First-principles data

| compound | symmetry | theory | volume [Å³ per atom] |
|---|---|---|---|
| MgRh2AgB | P4/mmm | TM | 14 |
| MgY2ScC | P4/mmm | r2SCAN meta-GGA | 23 |
| tetragonal Cu1 Hg1 Na1 Se4 Sn1 | I-4 | vdW-DF-C09 | 27 |
| antiperovskite Co4N | - | AM05 | 10 |